At the r2SCAN+SOC level, Al$_{5}$Pt$_{3}$ (space group No. 65) (remark: doubtful: it includes the strain energy of another functional's geometry) shows a formation energy of -0.77 eV/atom. According to r2SCAN+D3(BJ), C$_{7}$H$_{8}$O$_{2}$Te (space group No. 2) (-0.75% uniaxial strain along [010]) has a volume of 10.5 Å³/atom. At the HSE06 hybrid DFT level, InSb (space group Pmna) (+3% uniaxial strain along [001]) (remark: doubtful) shows an energy relative to the unstrained cell of 7.508 meV/atom. At the LMBJ level, Ga$_{2}$S$_{3}$ (space group No. 8) (+0.8% uniaxial strain along [001]) shows a mean electron effective mass of 0.49 m_e.